According to RPBE//r²SCAN+rVV10, the reaction N-H* + Ta(NtBu)(NEtMe)3 → N-Ta(NtBu)(NEtMe)2* + HNEtMe (first ligand exchange) on θ-TaN(0001), with a full layer of NH in the places of the next N (0.89 nm² surface cell) (remark: not checked against measurements; includes a rearrangement after desorption; its electronic state is in doubt) has a desorption energy of the gas-phase product of -1.44 eV.